## Fe2NNi4 in Cmmm
DFT (r2SCAN) results
bulk elastic modulus: 201 GPa

## La2SeY in P4/nmm
DFT (r2SCAN) results
bulk elastic modulus: 39 GPa

## Co7Ni in Fm-3m
DFT (r2SCAN) results
bulk elastic modulus: 212 GPa

## CuHK2Mn2S4 in Cm
DFT (r2SCAN) results
bulk elastic modulus: 25 GPa

## LiMn3N in Pm-3m
DFT (r2SCAN) results
bulk elastic modulus: 95 GPa

## MnPdPt2 in P4/mmm
DFT (r2SCAN) results
bulk elastic modulus: 201 GPa

## Li19Sc4RhGa8 in F-43m
DFT (r2SCAN) results
bulk elastic modulus: 41 GPa

## O24Ti15Y in P1
r²SCAN+U results
bulk elastic modulus: 189 GPa

## B12H9Mg in C2/m
DFT (r2SCAN) results
bulk elastic modulus: 43 GPa

## N3TiV2 in Immm
DFT (r2SCAN) results
bulk elastic modulus: 270 GPa

## BBaCuNdO5 in P4bm
DFT (r2SCAN) results
bulk elastic modulus: 118 GPa

## Ti3MnZn2N in Fd-3m
DFT (PBEsol) results
bulk elastic modulus: 155 GPa